Simulation summary

monoclinic C$_{10}$H$_{8}$As$_{3}$O$_{6}$Ta (C2) was studied in rVV10, where its calculated lowest direct bandgap equals 1.640 eV.
CaCuO2 (Cmmm) (at 16 GPa) was studied in HSE12 (remark: doubtful), where its calculated lowest direct bandgap equals 0.629 eV.